* NbCu5 (F-43m): SCAN+rVV10 formation energy 0.09 eV per atom
* ZrPtGa2 (Cmcm): hybrid DFT (HSE06) formation energy -0.93 eV per atom
* LaPdSn (P63/mmc): DFT (r2SCAN) formation energy -0.93 eV per atom
* Zr6CdGa (Pm-3): WC (remark: doubtful: it includes the strain energy of another functional's geometry) formation energy -0.24 eV per atom
* Pb3SnO (Pm-3m): hybrid DFT (HSE06) formation energy -0.21 eV per atom
* MgZnGa6 (P4/mmm): DFT (r2SCAN) formation energy 0.05 eV per atom
* Ti2SnO6 (P-31m): DFT-PBEsol formation energy -2.63 eV per atom
* Li2Cd2BrCl5 (P1): hybrid DFT (HSE06) formation energy -1.47 eV per atom
* CsKNaP (P-3m1): MACE-MPA-0 (machine-learned potential) formation energy -0.26 eV per atom
* KCd2InSe4 (I-42m): MACE-MPA-0 (machine-learned potential) formation energy -0.71 eV per atom
* Cd2Zn2S3Se (Amm2): DFT (LDA) (remark: doubtful: it includes the strain energy of another functional's geometry) formation energy -0.70 eV per atom
* CaAuO2 (C2/m): DFT (r2SCAN) formation energy -1.71 eV per atom